With BEEF-vdW, we obtain for RuB [I41md] a density of states within about 0.2 eV of the Fermi level of 0.671 states/eV per atom, a mean Fermi velocity of 3.011 10⁵ m/s, a Drude plasma energy (mean over directions) of 4.473 eV, a Drude plasma energy (in the basal plane) of 4.891 eV, a Drude plasma energy (along c) of 3.491 eV and a resistivity times mean free path, ρλ (mean over directions) of 10.10 10⁻¹⁶ Ω m². With LDA, we obtain for Ta2CB [P-6m2] a density of states within about 0.2 eV of the Fermi level of 0.254 states/eV per atom and a mean Fermi velocity of 6.022 10⁵ m/s. Calculations on TiRh2 [Cmmm] (-0.5% equibiaxial strain in (001)) with BEEF-vdW yield a density of states within about 0.2 eV of the Fermi level of 0.730 states/eV per atom, an energy relative to the unstrained cell of 0.808 meV/atom and a mean in-plane stress, positive in tension of -1.518 GPa. Calculations on WVSe2Te2 [P3m1] with LAK yield a density of states within about 0.2 eV of the Fermi level of 0.149 states/eV per atom, a spin polarisation near the Fermi level of 7.93 % and a largest spin moment on one atom of 1.142 μB. With PBEsol, we obtain for Sc2AlC [P63/mmc] a density of states within about 0.2 eV of the Fermi level of 0.648 states/eV per atom. Calculations on GdNi4Sn [Cmmm] with HSE12 yield a density of states within about 0.2 eV of the Fermi level of 0.326 states/eV per atom, a spin polarisation near the Fermi level of -8.10 % and a largest spin moment on one atom of 6.982 μB. With HSE06, we obtain for ScPt2Ga [P63/mmc] a density of states within about 0.2 eV of the Fermi level of 0.520 states/eV per atom, a shear modulus (Hill average) of 40.35 GPa, a Young's modulus (Hill average) of 111.8 GPa, an elastic constant C11 of 222.6 GPa, an elastic constant C12 of 160.8 GPa and an elastic constant C13 of 116.7 GPa. Calculations on RhTi3 [Pm-3m] (lattice fixed to that of RhAl3) with r2SCAN yield a density of states within about 0.2 eV of the Fermi level of 1.502 states/eV per atom and a mean Fermi velocity of 2.957 10⁵ m/s. Calculations on CuAuSn [I4/mmm] with PBEsol yield a density of states within about 0.2 eV of the Fermi level of 0.288 states/eV per atom. With HSE06, we obtain for KMnTe2 [I-4m2] a density of states within about 0.2 eV of the Fermi level of 0.300 states/eV per atom, a spin polarisation near the Fermi level of 100 % and a largest spin moment on one atom of 4.266 μB. Calculations on NiGeN2 [P63/mmc] with r2SCAN yield a density of states within about 0.2 eV of the Fermi level of 0.292 states/eV per atom. With r2SCAN, we obtain for NbMoB2 [Amm2] a density of states within about 0.2 eV of the Fermi level of 0.375 states/eV per atom, a mean Fermi velocity of 5.693 10⁵ m/s, a Drude plasma energy (mean over directions) of 5.947 eV and a resistivity times mean free path, ρλ (mean over directions) of 9.119 10⁻¹⁶ Ω m².